First-principles data

tetragonal YScIn$_2$N$_4$ (yttrium scandium indium nitride) (I$\bar{4}$m2, No. 119) ((001) in-plane biaxial strain of +4.5%, no out-of-plane cell relaxation) was studied in B1WC, where its calculated bandgap equals 1.8 eV.

tetragonal Ag$_2$CdO$_4$ (silver cadmium oxide) (I4$_1$/a, No. 88) was studied in LDA, where its calculated bandgap equals 0.8 eV.

Within r2SCAN, rhombohedral Ti-Cu-Al compound Ti$_2$CuAl$_3$ (R$\bar{3}$m, No. 166) ((11$\bar{2}$0) in-plane biaxial strain of +2.25%, no out-of-plane cell relaxation) is found to have a calculated bandgap of 0.0 eV.

Within TM, rhombohedral CaTiO$_3$ (calcium titanium oxide) (R$\bar{3}$, No. 148) is found to have a calculated bandgap of 3.7 eV. When CaTiO3 (perovskite, Pnma) is measured, the band gap is 3.49 eV (commercial sample).